Computed values

Crystal  Space group  System  Functional  Remark  Principal component of A(⁶¹Ni) with the smallest absolute value [MHz]  ⁶¹Ni A-tensor principal value (middle by magnitude) [MHz]  Principal component of A(⁶¹Ni) with the largest absolute value [MHz]  Core-polarization component of the isotropic ⁶¹Ni HFCC [MHz]
anatase TiO2  I4_1/amd  Ni(Ti), charge -2, spin 1, about D2d symmetry, nucleus: Ni with 6 O at 2.01 to 2.09 Å, part of the defect and with the most spin  HSE  transition-metal guests' couplings missed their lab check; much of the isotropic part may be the PAW potential's error; the orbital term is left out, and may be large  70.2  70.2  70.6  86.9